Formula, Case, Method, Remark, "Infrared intensity (per cell, field normal to the surface) [km/mol]"
a-SiO2 (4.1 OH/nm²), "band of the antisymmetric deformation of CH3 bonded to O (6 modes per cell) at the reacting site after the step O-H* + Si(nPr)(OMe)3 → O-Si(OMe)3* + C3H8, 1.5 nm² cell", rev-vdW-DF2, "not checked against measurements; one small patch, and a learned potential made the glass; the product may have lower forms", 12
otherwise H-passivated (110) surface of Si, "band of the Si-H stretch of SiH bonded to three Si (2 modes per cell) at the reacting site after the step SnH4(g) → SnH3* + H* (at two bonded surface atoms (bare Si and bare Si)), 1.3 nm² cell", r2SCAN+rVV10, not checked against measurements; the product may have lower forms, 15
amorphous InGaZnO4 with 6.9 OH per nm², "band of the Ga-O stretch of OH bonded to Ga (the lower in wavenumber of 2 such; one mode per cell) at the reacting site after the step O-ZrCl3* + H2O → O-ZrCl2(OH)* + HCl (earlier: ZrCl4 binds at O-H and loses Cl as HCl), 1.2 nm² cell", PBEsol, "not checked against measurements; one small patch, and a learned potential made the glass; other bonds also changed, which the equation doesn't show; the product may have lower forms", 0.1
bare β-Si3N4(0001), "band of the rock of CH3 bonded to C (mixed with the rock of CH3 bonded to N; rock of CH2 bonded to C and N; the 2nd highest in wavenumber of 3 such; 3 modes per cell) at the reacting site after the step Hf(NEtMe)4 → Hf(NEtMe)3* + NEtMe*, 1.5 nm² cell", rev-vdW-DF2, not checked against measurements; the product may have lower forms, 1.8